{"formula": "InPd3Ca2", "sg": "No. 166", "xc": "MACE-MPA-0 (machine-learned potential)", "bulk modulus B [GPa]": 71}
{"formula": "ZnAgPd", "sg": "No. 107", "xc": "HSE12s", "remark": "doubtful: it relaxed to a cell whose proportions differ from the given one's by over 8%", "bulk modulus B [GPa]": 104}
{"formula": "W2Nb2C3", "sg": "No. 44", "xc": "PET-OMat-S (machine-learned potential)", "bulk modulus B [GPa]": 282}
{"formula": "Hg3STe2", "sg": "No. 9", "xc": "PET-MAD-S 1.6 (machine-learned potential)", "bulk modulus B [GPa]": 43}
{"formula": "RbZn4P2As", "sg": "P4/mmm", "xc": "PBEsol", "bulk modulus B [GPa]": 40}
{"formula": "Zn5Ag3Al4", "sg": "Cm", "xc": "r2SCAN", "bulk modulus B [GPa]": 88}
{"formula": "CuAgBaSi", "sg": "No. 160", "xc": "PET-MAD-S 1.6 (machine-learned potential)", "bulk modulus B [GPa]": 53}
{"formula": "Ru2AlSc", "sg": "No. 225", "xc": "r2SCAN", "bulk modulus B [GPa]": 181}
{"formula": "PdKRb2F6", "sg": "No. 87", "xc": "PBEsol", "bulk modulus B [GPa]": 36}
{"formula": "zinc blende gallium nitride", "sg": "No. 216", "experiment": "GaN (P63mc): bulk modulus 180 GPa", "xc": "PET-OMAD-S (machine-learned potential)", "bulk modulus B [GPa]": 179}
{"formula": "Ag4TeSe5", "sg": "I4/m", "xc": "PBEsol", "bulk modulus B [GPa]": 80}
{"formula": "PbCdBr6", "sg": "No. 148", "xc": "BEEF-vdW", "bulk modulus B [GPa]": 16}